Computed values

We ran PET-MAD-S 1.6 (machine-learned potential) on InGaAl2Sb4 [P222] (+3.38% shear strain between [010] and [100]) and found that its strain energy Es is 1.945 meV atom⁻¹ and its shear stress is 0.758 GPa.

We ran HSE06 hybrid DFT on Ag₂SrTe₂ [C2/c] and found that its cell length a is 5.089 Å, its unit-cell parameter b is 17.87 Å, its c is 6.995 Å, its ρ_calc is 5.844 g/cc, its mean distance to the closest neighbouring atom is 2.866 Å and its interaxial angle β in the conventional cell is 93.58 °.

When MoWPAs₃ [Cm] is calculated with DFT (PBEsol), the formation energy from the elements is -0.30 eV per atom.

When BiCu₃ [Pmmn] (constrained to the Cu₃Sn lattice) is calculated with MS-PBEl, the average DOS within approximately ±0.2 eV of the Fermi level is 0.282 states/eV per atom.

We ran HSE06 hybrid DFT on AgCuCoSn [Pmmm] and found that its lowest optical-branch frequency at the BZ center (negative for an imaginary mode) is 73.85 1/cm.

We ran rSCAN on elpasolite ScNaCs₂Cl₆ (ε_biax = +1% in the (001) plane) (remark: doubtful) and found that its harmonic average of the effective mass of holes over crystal directions is 1.771 m_0.

When ZnTe [P6₄22] (ε_biax = -1% in the (101̄0) plane) is calculated with r2SCANh, the calculated bandgap energy is 1.42 eV. In experiments on unstrained ZnTe (phase not stated), the band gap is 2.26 eV (300 K, direct; zincblende and wurtzite not distinguished).

We ran r2SCAN+D3(BJ) on Al₂TeSe [P6₃mc] and found that its electron effective mass m* is 0.44 m_0.

When Zn₂Pb₄Se₃Te₃ [C2/m] is calculated with DFT-LDA (remark: doubtful: it includes the strain energy of another functional's geometry), the formation energy from the elements is -0.31 eV per atom.

We ran SOGGA on a sheet of GeSeTe (-0.5% biaxial strain in its plane) (remark: without LO-TO splitting) and found that its highest-frequency Γ mode without LO–TO splitting is 258 1/cm.

When Ag₂K₂Rb₂AsP [P1] is calculated with HSE06 hybrid DFT, the calculated bandgap energy is 1.88 eV.

We ran r2SCAN+rVV10 on PdCoIr₂Si₂ [P3m1] and found that its mean atomic volume is 13.0 Å3/atom.